{"compound": "α-quartz SiO2", "space_group": "P3221", "system": "C on O's site next to C on Si's site, charge -1, spin 1/2, about C1 symmetry, nucleus: O with 1 C at 1.42 Å and 1 Si at 1.61 Å, 2.41 Å from the atom with the most spin", "method": "hybrid DFT (HSE06)", "remark": "this charge is never the stable one", "¹⁷O A-tensor eigenvalue of smallest magnitude [MHz]": -22.4, "¹⁷O principal hyperfine coupling constant (middle by magnitude) [MHz]": -22.8, "¹⁷O A-tensor eigenvalue of largest magnitude [MHz]": -30.9, "core spin-polarisation contribution to A_iso(¹⁷O) [MHz]": 1.43}
{"compound": "monoclinic hafnium dioxide", "system": "pair made of interstitial nitrogen and interstitial nitrogen, charge -1, spin 1/2, about Ci symmetry, nucleus: O with 4 Hf at 2.15 to 2.26 Å, 4.54 Å from the atom with the most spin, mean of 2 alike", "method": "hybrid DFT (HSE06)", "¹⁷O A-tensor eigenvalue of smallest magnitude [MHz]": -1.99, "¹⁷O principal hyperfine coupling constant (middle by magnitude) [MHz]": -2.07, "¹⁷O A-tensor eigenvalue of largest magnitude [MHz]": -3.56, "core spin-polarisation contribution to A_iso(¹⁷O) [MHz]": 0.33}
{"compound": "α-aluminium oxide", "space_group": "R-3c", "system": "iron atom occupying an aluminum lattice site, charge +2, spin 3/2, about C3 symmetry, nucleus: O with 3 Al at 1.90 to 2.03 Å and 1 Fe at 1.91 Å, 1.91 Å from the atom with the most spin, mean of 3 alike", "method": "hybrid DFT (HSE06)", "¹⁷O A-tensor eigenvalue of smallest magnitude [MHz]": -5.38, "¹⁷O principal hyperfine coupling constant (middle by magnitude) [MHz]": 6.19, "¹⁷O A-tensor eigenvalue of largest magnitude [MHz]": -8.46, "core spin-polarisation contribution to A_iso(¹⁷O) [MHz]": -2.19}
{"compound": "InGaZnO₄ (IGZO)", "space_group": "P2/m", "system": "sulfur atom occupying an oxygen lattice site, Ga and Zn ordered in rows, charge +1, spin 1/2, on the O site with 2 Ga and 2 Zn at a mean 2.03 Å, about Cs symmetry, nucleus: O with 1 Ga at 1.87 Å and 2 Zn at 1.99 to 2.00 Å, 2.78 Å from the atom with the most spin, mean of 2 alike", "method": "hybrid DFT (HSE06)", "remark": "this charge is never the stable one", "¹⁷O A-tensor eigenvalue of smallest magnitude [MHz]": -13.5, "¹⁷O principal hyperfine coupling constant (middle by magnitude) [MHz]": -13.7, "¹⁷O A-tensor eigenvalue of largest magnitude [MHz]": -60.7, "core spin-polarisation contribution to A_iso(¹⁷O) [MHz]": 13.1}